{"compound": "P-doped TiSi(111)/Si(001) interface (P on Si site)", "system": "1.12 x 10^14 cm^-2", "method": "r2SCAN", "remark": "an idealized interface; this method failed its lab check", "energy to move the impurity from the main interface site to the Si site in the fourth atomic layer of TiSi [eV]": 0.26, "energy at the Si site in bulk TiSi relative to the main interface site [eV]": 0.36}
{"compound": "interfacial aluminum impurity on silicon lattice sites, NiSi2(001) on Si(001)", "system": "1.69 x 10^14 cm^-2", "method": "r2SCAN", "remark": "an idealized interface; this method failed its lab check", "relative energy when substituting for Si in the bulk-like region of Si (main interface site = 0) [eV]": 1.68, "relative energy (Si site in the 7th atomic layer of Si vs. main interface site) [eV]": 1.56, "substitutional impurity energy in the third atomic plane of silicon, referenced to the principal interface site [eV]": 1.13, "substitutional impurity energy in the first atomic plane of silicon, referenced to the principal interfacial site [eV]": 0.73, "relative energy (Si site in the 2nd atomic layer of NiSi2 vs. main interface site) [eV]": 0.00, "energy at the Si site in bulk NiSi2 relative to the main interface site [eV]": -0.21}
{"compound": "N in place of Si at the interface of MoSi2(001) on Si(110)", "system": "1.59×10¹⁴ per cm²", "method": "HSE06", "remark": "another sort of site lies lower; the contact is strongly strained; a lone dopant may differ; an idealized interface; the same calculation in r2SCAN failed its lab check", "relative energy when substituting for Si in the bulk-like region of Si (main interface site = 0) [eV]": 1.99, "relative energy (Si site in the 2nd Si atomic layer vs. main interface site) [eV]": 0.00, "interfacial interstitial energy relative to the main interface site [eV]": -0.66, "energy at the Si site in bulk MoSi2 relative to the main interface site [eV]": 4.48}
{"compound": "substitutional B on the Al or Ga site at the Al0.5Ga0.5As/GaAs(001) heterointerface", "system": "1.56 x 10^14 cm^-2", "method": "HSE06", "energy at the Ga site in bulk GaAs relative to the main interface site [eV]": 0.00, "energy to move the impurity from the main interface site to the Ga site in the fourth atomic layer of GaAs [eV]": 0.00, "relative energy when substituting for Al in the first Al0.5Ga0.5As atomic layer (main interface site = 0) [eV]": 0.01, "energy at the Al site in bulk Al0.5Ga0.5As relative to the main interface site [eV]": 0.04}
{"compound": "As substituting for Ge or Si at the Ti5Si3(0001)/Si0.5Ge0.5(111) interface", "system": "1.88 x 10^14 cm^-2", "method": "r2SCAN", "remark": "another sort of site lies lower; the contact is strongly strained; an idealized interface; this method failed its lab check", "relative energy (Si site in the 2nd atomic layer of Ti5Si3 vs. main interface site) [eV]": 0.00, "site energy for Si-site substitution in the third atomic plane of Ti5Si3 (referenced to the main interfacial site) [eV]": 0.32, "ΔE (main interface site → interstitial site in bulk Ti5Si3) [eV]": -1.44, "energy at the Si site in bulk Ti5Si3 relative to the main interface site [eV]": 0.27}
{"compound": "Be_Ge or Be_Si at the Ge/Si(001) interface", "system": "1.69 x 10^14 cm^-2", "method": "HSE06", "relative energy when substituting for Si in the bulk-like region of Si (main interface site = 0) [eV]": 1.13, "relative energy (Ge site in the 2nd Ge atomic layer vs. main interface site) [eV]": 0.00, "relative energy when substituting for Ge in the bulk-like region of Ge (main interface site = 0) [eV]": -0.25}
{"compound": "interstitial Cl at the TiC(111)/4H-SiC(000-1) interface", "system": "3.05 x 10^14 cm^-2", "method": "HSE06", "remark": "a lone dopant may differ; an idealized interface; the same calculation in r2SCAN failed its lab check on Si and Ge", "interstitial impurity energy in bulk 4H-SiC relative to the main interface site [eV]": 3.87, "interfacial interstitial energy relative to the main interface site [eV]": 0.00, "ΔE (main interface site → interstitial site in bulk TiC) [eV]": -0.03}
{"compound": "H as an interstitial at the interface of CoSi2(001) on Si0.5Ge0.5(001)", "system": "1.62×10¹⁴ per cm²", "method": "HSE06", "remark": "a nearly equal site gives another shift; the contact is strongly strained; an idealized interface; the same calculation in r2SCAN failed its lab check", "ΔE (main interface site → interstitial site in bulk Si0.5Ge0.5) [eV]": 1.19, "interfacial interstitial energy relative to the main interface site [eV]": 0.00, "ΔE (main interface site → interstitial site in bulk CoSi2) [eV]": -0.28}
{"compound": "C49-TiSi2(021)/Si(110):Cu_i (interface site)", "system": "1.19 x 10^14 cm^-2", "method": "HSE06", "remark": "another sort of site lies lower; the contact is strongly strained; an idealized interface; the same calculation in r2SCAN failed its lab check", "interstitial site energy in the bulk-like region of Si, referenced to the main interfacial site [eV]": 2.04, "interfacial interstitial energy relative to the main interface site [eV]": 0.00, "interstitial impurity energy in bulk C49-TiSi2 relative to the main interface site [eV]": 1.80}
{"compound": "substitutional Sn on the Ga or In site at the In0.25Ga0.75N/GaN(0001) heterointerface", "system": "2.85 x 10^14 cm^-2", "method": "r2SCAN", "energy at the Ga site in bulk GaN relative to the main interface site [eV]": 0.29, "impurity energy on the gallium sublattice in the fifth atomic plane of GaN, referenced to the principal interfacial site [eV]": 0.23, "site energy for Ga-site substitution in the third atomic plane of GaN (referenced to the main interfacial site) [eV]": 0.17, "relative energy when substituting for Ga in the first GaN atomic layer (main interface site = 0) [eV]": 0.02, "relative energy (Ga site in the 2nd atomic layer of In0.25Ga0.75N vs. main interface site) [eV]": 0.04, "relative energy (In site in the 2nd atomic layer of In0.25Ga0.75N vs. main interface site) [eV]": 0.00}
{"compound": "sulfur substituted for germanium or silicon at the interface of Si0.75Ge0.25 grown on Si(001)", "system": "1.69 x 10^14 cm^-2", "method": "HSE06", "remark": "the alloy is an ordered stand-in", "relative energy when substituting for Si in the bulk-like region of Si (main interface site = 0) [eV]": 0.07, "relative energy when substituting for Si in the first Si0.75Ge0.25 atomic layer (main interface site = 0) [eV]": 0.05, "relative energy (Ge site in the 2nd atomic layer of Si0.75Ge0.25 vs. main interface site) [eV]": 0.00, "energy at the Ge site in bulk Si0.75Ge0.25 relative to the main interface site [eV]": -0.01}
{"compound": "P-doped NiSi(010)/Si(001) interface (P on Si site)", "system": "1.69 x 10^14 cm^-2", "method": "r2SCAN", "remark": "an idealized interface; this method failed its lab check", "relative energy (Si site in the 2nd atomic layer of NiSi vs. main interface site) [eV]": 0.20, "energy at the Si site in bulk NiSi relative to the main interface site [eV]": 0.60}
{"compound": "substitutional S on the As or P site at the In0.5Ga0.5P/GaAs(001) heterointerface", "system": "1.56 x 10^14 cm^-2", "method": "r2SCAN", "energy at the As site in bulk GaAs relative to the main interface site [eV]": 0.22, "energy at the As site in the seventh atomic layer of GaAs relative to the main interface site [eV]": 0.22, "site energy for As-site substitution in the third atomic plane of GaAs (referenced to the main interfacial site) [eV]": 0.21, "relative energy when substituting for As in the first GaAs atomic layer (main interface site = 0) [eV]": 0.10, "relative energy (P site in the 2nd atomic layer of In0.5Ga0.5P vs. main interface site) [eV]": 0.00, "energy at the P site in bulk In0.5Ga0.5P relative to the main interface site [eV]": -0.02}
{"compound": "Sb in place of Ge or Si at the interface of CoSi2(001) on Si0.5Ge0.5(001)", "system": "1.62×10¹⁴ per cm²", "method": "r2SCAN", "remark": "a nearly equal site gives another shift; the contact is strongly strained; an idealized interface; this method failed its lab check", "relative energy when substituting for Ge in the first Si0.5Ge0.5 atomic layer (main interface site = 0) [eV]": 0.00, "relative energy when substituting for Si in the first CoSi2 atomic layer (main interface site = 0) [eV]": 0.00, "energy at the Si site in bulk CoSi2 relative to the main interface site [eV]": 0.73}
{"compound": "C54-TiSi2(010)/Si(001) interface with Y substituted for Ti", "system": "1.35 x 10^14 cm^-2", "method": "HSE06", "remark": "the contact is strongly strained; an idealized interface; the same calculation in r2SCAN failed its lab check", "substitutional impurity energy on the Ti site in the second atomic layer of C54-TiSi2, relative to the main interface site [eV]": 0.00, "segregation-profile energy at the Ti site in the bulk-like region of C54-TiSi2, zero at the main interface site [eV]": 1.96}
{"compound": "substitutional Si on the Al or Ga site at the Al0.5Ga0.5As/GaAs(001) heterointerface", "system": "1.56 x 10^14 cm^-2", "method": "r2SCAN", "energy at the Al site in bulk Al0.5Ga0.5As relative to the main interface site [eV]": 0.02, "energy at the Ga site in bulk Al0.5Ga0.5As relative to the main interface site [eV]": 0.00}
{"compound": "interfacial Te occupying the As site at the Pd(001)/GaAs(001) contact", "system": "1.56 x 10^14 cm^-2", "method": "r2SCAN", "remark": "a lone dopant may differ; an idealized interface; this method failed its lab check on Si and Ge", "energy at the As site in bulk GaAs relative to the main interface site [eV]": 1.14, "energy change on moving the impurity from the main interface site to the arsenic site in the eighth atomic layer of GaAs [eV]": 0.87, "energy to move the impurity from the main interface site to the As site in the fourth atomic layer of GaAs [eV]": 0.36, "relative energy (As site in the 2nd atomic layer of GaAs vs. main interface site) [eV]": 0.00}
{"compound": "Pt in place of Ti at the interface of TiSi(010) on Si(110)", "system": "1.59×10¹⁴ per cm²", "method": "r2SCAN", "remark": "another sort of site lies lower; a nearly equal site gives another shift; the contact is strongly strained; an idealized interface; this method failed its lab check", "relative energy when substituting for Si in the bulk-like region of Si (main interface site = 0) [eV]": 1.16, "substitutional impurity energy in the first atomic plane of silicon, referenced to the principal interfacial site [eV]": -1.17, "relative energy (Ti site in the 2nd atomic layer of TiSi vs. main interface site) [eV]": 0.00, "site energy for Ti-site substitution in the third atomic plane of TiSi (referenced to the main interfacial site) [eV]": 0.69, "energy at the Ti site in bulk TiSi relative to the main interface site [eV]": 0.91}
{"compound": "Ga_Si substitutional defect at the Si(001)-SiO2 interface, rough-interface model", "system": "1.69 x 10^14 cm^-2", "method": "r2SCAN", "remark": "energies inside the insulator are largely the cost of charging the slab; an idealized interface; this method failed its lab check", "relative energy when substituting for Si in the bulk-like region of Si (main interface site = 0) [eV]": 0.16, "energy at the substitutional site in the sixth Si atomic layer relative to the main interface site [eV]": 0.18, "substitutional impurity energy in the third atomic plane of silicon, referenced to the principal interface site [eV]": 0.00, "substitutional impurity energy in the first atomic plane of silicon, referenced to the principal interfacial site [eV]": 0.48, "relative energy (Si site in the 2nd Si atomic layer vs. main interface site) [eV]": 0.09, "ΔE (main interface site → interstitial site in bulk SiO2) [eV]": 1.84}
{"compound": "Cu as an interstitial at the interface of In0.5Al0.5P on In0.5Ga0.5P(001)", "system": "1.55×10¹⁴ per cm²", "method": "HSE06", "ΔE (main interface site → interstitial site in bulk In0.5Ga0.5P) [eV]": 0.07, "interfacial interstitial energy relative to the main interface site [eV]": 0.00, "ΔE (main interface site → interstitial site in bulk In0.5Al0.5P) [eV]": -0.01}
{"compound": "Sb-doped Ti5Si3(10-11)/Si(001) interface (Sb on Si site)", "system": "1.69 x 10^14 cm^-2", "method": "r2SCAN", "remark": "the contact is strongly strained; an idealized interface; this method failed its lab check", "energy at the Si site in bulk Ti5Si3 relative to the main interface site [eV]": 0.47}
{"compound": "interfacial tin impurity on silicon lattice sites, NiSi2(001) on Si(001)", "system": "1.69 x 10^14 cm^-2", "method": "r2SCAN", "remark": "an idealized interface; this method failed its lab check", "energy at the Si site in bulk NiSi2 relative to the main interface site [eV]": 0.80}
{"compound": "Ga substituting for Ge or Si at the PtSi(110)/Si0.5Ge0.5(111) interface", "system": "1.25 x 10^14 cm^-2", "method": "HSE06", "remark": "an idealized interface; the same calculation in r2SCAN failed its lab check", "energy at the Si site in bulk Si0.5Ge0.5 relative to the main interface site [eV]": 1.04, "site energy for Si-site substitution in the third atomic plane of Si0.5Ge0.5 (referenced to the main interfacial site) [eV]": 0.91, "site energy for Si-site substitution in the third atomic plane of PtSi (referenced to the main interfacial site) [eV]": 0.06, "energy to move the impurity from the main interface site to the Si site in the fourth atomic layer of PtSi [eV]": 0.00, "energy at the Si site in bulk PtSi relative to the main interface site [eV]": -0.07}
{"compound": "C-doped NiGe(101)/Ge(111) interface (C on Ge site)", "system": "1.79 x 10^14 cm^-2", "method": "HSE06", "remark": "another sort of site lies lower; a lone dopant may differ; an idealized interface; the same calculation in r2SCAN failed its lab check", "relative energy when substituting for Ge in the bulk-like region of Ge (main interface site = 0) [eV]": 0.42, "substitutional impurity energy in the third atomic plane of germanium, referenced to the principal interface site [eV]": 0.17, "relative energy when substituting for Ge in the first NiGe atomic layer (main interface site = 0) [eV]": 0.00, "interfacial interstitial energy relative to the main interface site [eV]": -0.46, "energy at the Ge site in bulk NiGe relative to the main interface site [eV]": 1.10}